At the r2SCAN+rVV10 level, the band of the Si-N stretch of NH2 bonded to Si (mixed with the motion of the slab's own bonds; 3 modes per cell) at the reacting site after the step N-H* + MoF6 → N-MoF5* + HF on β-Si3N4(0001) with 6.0 NH2 and 6.0 NH per nm² (1.5 nm² cell) (remark: the product may have lower forms) shows a mean length of the stretching bonds of 1.714 Å, a Cartesian force constant between the bond's two atoms (along the bond) of 21.8 eV/Å² and a share of the named motion in the band of 63 %.
At the PBEsol level, the band of the Hf-O stretch of OH bonded to Hf (mixed with the bend of OH bonded to Hf; the 2nd highest in wavenumber of 3 such; one mode per cell) at the reacting site before the step Hf-O-H* + ZrCl4 → Hf-O-ZrCl3* + HCl (earlier: HfCl4 binds at O-H and loses Cl as HCl, then H2O replaces the grafted group's Cl with OH, releasing HCl (three times)) on hydroxylated (101) face of α-cristobalite SiO₂ with 4.9 OH nm⁻² present as single silanols (1.6 nm² cell) shows a mean length of the stretching bonds of 1.989 Å.